We ran r²SCAN on the Nb₅IrRh₄(110) surface (space group P4/mmm) (6.0 Å thick film) and found that its surface energy is 2.6 J/m².

We ran r²SCAN on the Fe₄Co₃(100) surface (space group I4/mmm) (4.2 Å thick film) and found that its surface energy is 3.0 J/m².